When the reaction AlH2(acac)* → AlH(acac)* + H* on Al-terminated θ-CuAl2(001) (acac: acetylacetonate) is calculated with r2SCAN+rVV10//rev-vdW-DF2 (remark: the same calculation in rev-vdW-DF2 missed its lab check; the surface itself rearranges), the forward barrier Ea,fwd, referenced to the adsorbed reactant is 0.83 eV.
When the (P_Si–O_i) defect complex in β-trisilicon tetranitride (minimum-energy configuration at every charge state) is calculated with DFT-r2SCAN (remark: the pair may not be bound; not checked against measurements), the relaxation volume for q = +1, EF at the VBM is 3.5 Å^3, the relaxation volume ΔV_rel of the +1 charge state, Fermi energy at the conduction band edge is 5.8 Å^3, the gradient of formation energy against tensile biaxial strain, (001) plane, charge +1, p-type limit (EF at VBM) is -137 meV/%, the minimum ∂E_form/∂ε over orientations, uniaxial tension along [100] with lateral relaxation, charge state +1, Fermi level at Ev is -165 meV/% and the upper limit over orientations of the formation energy vs. tensile strain slope, uniaxial stress along [100], charge +1, Fermi energy at the valence band edge is 36 meV/%.
We ran rev-vdW-DF2 on one carbon atom incorporated on the titanium sublattice of Al3Ti at 1.3 Å below the aluminum-terminated (110) face (C displaced from the lattice site after relaxation) (remark: metastable, as a structure with a displaced host atom lies lower) and found that its h_C above the clean-surface top atomic plane is -2.49 angstrom, its off-site relaxation distance of carbon is 1.85 angstrom, its nearest-neighbor C–Al distance is 2.01 angstrom, its nearest-neighbor C–Ti distance is 2.03 angstrom, its QTAIM charge of C is -2.63 e and its largest shift in a host atom's position is 0.36 angstrom.
We ran HSE06 ΔSCF on r2SCAN geometries on an O atom (neighbours Zn at 1.91 Å (which has 4 O), Zn at 1.92 Å (5 O), In at 2.03 Å (5 O)) in InGaZnO4 quenched into the amorphous state at 270 K ps⁻¹ (pristine, quenched model 3) (remark: not checked against measurements; a learned potential made the glass) and found that its core-electron binding energy shift ΔCEBE of O 1s from the O mean in the defect-free film is -0.84 eV.
We ran HSE06 (partly with r2SCAN force constants) + T-matrix and Boltzmann transport on Mg_In in zinc-blende indium monoarsenide (-1 charge state, excluding phonon scattering by free carriers) (remark: the same calculation in r2SCAN missed its lab check on dopants that give free carriers; the defect's scattering is probably a little low; the change in the bonds probably reaches beyond the atoms calculated) and found that its lattice thermal conductivity at 300 K for a defect concentration of 1 × 10¹⁷ cm⁻³ is 27.2 W/m·K, its 300 K lattice thermal conductivity at a defect density of 1E18 cm-3 is 27.1 W/m·K, its phononic thermal conductivity at 300 K with 1 × 10¹⁹ defects per cubic centimetre is 26.0 W/m·K, its lattice thermal conductivity at 300 K for a defect concentration of 1 × 10²⁰ cm⁻³ is 19.6 W/m·K and its 300 K lattice thermal conductivity at a defect density of 1E21 cm-3 is 9.13 W/m·K.
When Mo(110): cyclo[CCHCHCHCH]* → cyclo[CCCHCHCH]* + H* is calculated with RPBE//rev-vdW-DF2 (remark: not checked against measurements), the reaction energy with each species adsorbed separately is -0.50 eV.
We ran RPBE on r2SCAN geometries on Sb on Si's site at the stacking fault on (110) in WSi2 (space group I4/mmm) (with a shift of 1/4[1-11]) (remark: not checked against measurements) and found that its ΔE_seg (site adjacent to the fault plane, nearest position, negative = segregation favored) is 0.278 eV and its minimum segregation energy among sites near the fault, negative if attractive is 0.030 eV.
When monoclinic (P21/c) ZrO2 with Ce on 6.25% of the cation sites, the dopants successively filling adjacent cation planes perpendicular to the polar phase's b axis (fully relaxed Zr30Ce2O64 supercell) is calculated with r2SCAN+rVV10 (remark: not checked against measurements), the bulk modulus (Voigt–Reuss–Hill average) is 156 GPa and the G_VRH is 89 GPa.
We ran rev-vdW-DF2 on CH3C(CH2)(CH3)N adsorbed on the W(110) surface and found that its smallest bond length between C of the adsorbate and W of the surface is 2.31 angstrom, its smallest bond length between H of the adsorbate and W of the surface is 2.08 angstrom, its smallest bond length between N of the adsorbate and W of the surface is 2.04 angstrom, its C-H bond length of the adsorbed species is 1.15 angstrom, its longest C-C bond length in the adsorbate is 1.56 angstrom and its C-N bond length of the adsorbed species is 1.50 angstrom.
When 6.25% Si-substituted polar orthorhombic ZrO2 (Pca21) with layer-by-layer dopant filling of adjacent cation planes normal to b (at zero stress, Zr30Si2O64 supercell without domain walls, tensor axes: 1 long axis, 3 along P (P = 0 in fluorite)) is calculated with DFT (LDA) (remark: not checked against measurements), the piezoelectric strain constant d33 is -5.8 pm/V, the piezoelectric strain constant d31 is -1.1 pm/V, the piezoelectric strain constant d32 is -2.9 pm/V, the piezoelectric strain constant d15 is -2.4 pm/V, the piezoelectric strain constant d24 is 12.2 pm/V and the effective piezoelectric coefficient d33,f of a clamped film along c is -7.07 pm/V.
When the reaction P-O + H2 → P-H + H-O of one molecule with one P-O bond in borophosphosilicate glass with three B and two P to 14 Si (modelled as Si28B6P4O75) (lowest found in a search over such bonds) is calculated with PBE0-D3(BJ) on r2SCAN+rVV10 geometries (remark: the same calculation in r2SCAN+rVV10 missed its lab check on reaction energies; the glass is a bond-switching model), the energy of reaction from the separated gas molecule and glass, negative when energetically favored is -0.28 eV.
We ran r2SCAN+rVV10 on tricarbonyl(2,3-dimethylbutadiene)ruthenium adsorbed on Si(100)-(2×1), with one OH and one H on each dimer, and every OH on the same side of the row (associative (non-dissociative) adsorption at 0.85 nm⁻²) and found that its distortion energy of the surface on adsorption is 0.10 eV, its deformation energy of the adsorbate is 0.01 eV, its ΔE_int of the deformed adsorbate and slab is -0.78 eV and its Ec^nl contribution to E_ads is -0.46 eV.
We ran scalar-relativistic ωB97M-V on an isolated neutral H–Pd atom pair (lowest electronic state found, head-on collision, vs. center-of-mass energy) (remark: not checked against measurements) and found that its r_min(E = 1000 eV) is 0.1923 angstrom and its r_min(E = 3000 eV) is 0.1032 angstrom.
When an H atom (neighbours Ga at 1.79 Å (which has 3 O), Ga at 2.16 Å (4 O); nearest O at 2.32 and 2.51 Å; H at 0.910 Å) at an O vacancy holding two H (charge +1; as H2; the missing O was bonded to 4 Ga; nearest metals Ga at 1.9 Å, Ga at 2.2 Å, Ga at 2.3 Å, Ga at 2.3 Å and Ga at 3.3 Å) in amorphous indium gallium oxide with an atomic In:Ga ratio of 1:2 is calculated with DFT-r2SCAN (remark: not checked against measurements; a learned potential made the glass; this form is never the stable one in HSE06), the one-third of the trace of the ¹H hyperfine tensor is 118 MHz, the smallest-magnitude principal value of the ¹H hyperfine tensor is 94.0 MHz, the intermediate-magnitude principal value of the ¹H hyperfine tensor is 97.0 MHz and the ¹H hyperfine coupling tensor principal component (largest in magnitude) is 162 MHz.
We ran DFT-HSE06 on monoclinic (P21/c) HfO2 with Gd on 12.5% of the cation sites, Ti on 6.25% of the cation sites and compensating vacancies on 3.12% of the O sites (stress-free, one quasi-random Hf26Gd4Ti2O62 cell) (remark: not checked against measurements) and found that its mean high-frequency relative permittivity is 4.23.
We ran transition-state theory on r2SCAN+rVV10 on MoO2Cl2 adsorbed on a full inhibitor layer of (dimethylamino)trimethylsilane (bound by SiMe3(NMe2) + H* → SiC3H9* + C2H7N; 0.7 per nm²) on SiOCH, modeled as methylated amorphous SiO2 with 2.8 Si-CH3 and 1.4 OH per nm² (1.45 nm² supercell, gas pressure 10 Pa) (remark: not checked against measurements; one patch of a glass that a learned potential made; the slab may have a lower form; with estimated vibrations) and found that its log₁₀ of the equilibrium fractional surface coverage of the undissociated molecule at 400 °C, reactions excluded is -9.8.
When AlCl(AsH3)⁻(g) → Al(AsH3)⁻(g) + Cl(g) is calculated with ωB97M-V//ωB97X-D3(BJ) (remark: not checked against measurements), the dissociation energy at 0 K is 4.89 eV.
We ran transition-state theory on ωB97M-V//r2SCAN+rVV10 on the reaction SiMe3Cl → SiC3H9* + Cl* (SiMe3Cl = chlorotrimethylsilane) on OH-terminated amorphous Al2O3 (7.2 OH nm⁻²) (1.11 nm² supercell, gas pressure 10 Pa) (remark: r2SCAN+rVV10 missed its lab check on sticking probabilities; one patch of a glass that a learned potential made; the product can fall back, so it assumes a further step that takes 1 s; the slab has a lower form; with estimated vibrations) and found that its log10 of the net rate per site in s⁻¹ at 150 °C, for this reaction in the absence of competing ones is -4.4, its log10 of the net rate per site in s⁻¹ at 250 °C, for this reaction in the absence of competing ones is -6.3, its log10 of the net rate per site in s⁻¹ at 350 °C, for this reaction in the absence of competing ones is -7.6 and its log10 of the net rate per site in s⁻¹ at 450 °C, for this reaction in the absence of competing ones is -8.6.
When an unsupported (011) nanosheet comprising 8 cationic layers of orthorhombic Pca21-HfO2 (polarization along c, per 37 Å² cell: 3 H2O on each side, 1 H⁺ removed from the positive side and added to the negative side) is calculated with r2SCAN+rVV10 (remark: not checked against measurements), the mean d(M–O_3c) at the P⁻ surface is 2.10 angstrom, the mean Bader charge on O atoms coordinated to 3 cations on the negatively poled surface is -1.31 e, the mean bond distance of OH with 1 neighboring cation at the surface with negative polarization charge is 2.07 angstrom, the average net Bader charge of 1-fold cation-coordinated OH at the negative polar surface is -0.67 e, the mean distance from OH to its 2 neighboring cations at the surface with negative polarization charge is 2.20 angstrom and the mean net charge from Bader analysis of OH with 2 cation neighbours on the polarisation's negative face is -0.71 e.
We ran scalar-relativistic PBE0 on an isolated neutral B–Si atom pair (lowest-lying state found, classical elastic scattering, repulsive part of the interaction, vs. relative kinetic energy) (remark: not checked against measurements) and found that its elastic momentum-transfer cross section Qm at 100 eV is 1.72 Å², its elastic momentum-transfer cross section Qm at 300 eV is 0.833 Å², its elastic momentum-transfer cross section Qm at 1000 eV is 0.335 Å² and its elastic momentum-transfer cross section Qm at 3000 eV is 0.113 Å².
When F on O's site in amorphous In-Ga-Zn oxide (In:Ga:Zn = 3:1:1) (at an O site originally bonded to In at 2.06 Å, In at 2.06 Å, In at 2.17 Å) is calculated with DFT-r2SCAN (remark: a learned potential made the glass; not checked against measurements; one site in one model), the energy of the oxygen vacancy filling reaction with half a molecule of F2 (defect charge 0 unfilled and +1 filled, Fermi level at the conduction band minimum, negative if favoured) is -4.17 eV and the energy of the oxygen vacancy filling reaction with half a molecule of F2 (defect charge +2 unfilled and +1 filled, Fermi level at the conduction band minimum, negative if favoured) is -4.40 eV.
When fluorite-type PtAl2 (space group Fm-3m) is calculated with RPBE//rev-vdW-DF2 (remark: not checked against measurements), the formation free energy at 200 °C including harmonic vibrational contributions is -0.861 eV/atom, the formation free energy at 300 °C including harmonic vibrational contributions is -0.857 eV/atom and the formation free energy at 400 °C including harmonic vibrational contributions is -0.853 eV/atom.
We ran RPBE ΔSCF on r2SCAN+rVV10 geometries on a Si atom (in SiH; bonded to H, and to 3 Ir of the surface) of reacted SiH3 (split into SiH (on Ir) and 2 × H (on Ir)) on adsorbate-free Ir (111) facet (adsorbed at a surface density of 0.98 × 10¹⁴ per cm²) (remark: its lab check passed, but had no case like this; other products may be lower) and found that its Fermi-referenced Si 2p3/2 XPS binding energy calibrated to a single measured peak is 99.80 eV.
When an isolated neutral Mo–La atom pair (lowest state found, E(AB) − E(A) − E(B)) is calculated with scalar-relativistic CCSD(T) (remark: not checked against measurements), the V(r = 0.35 Å) is 8858.2 eV, the V(r = 0.4 Å) is 6104.4 eV, the V(r = 0.45 Å) is 4396.0 eV, the V(r = 0.5 Å) is 3254.6 eV, the V(r = 0.6 Å) is 1848.0 eV and the V(r = 0.7 Å) is 1066.5 eV.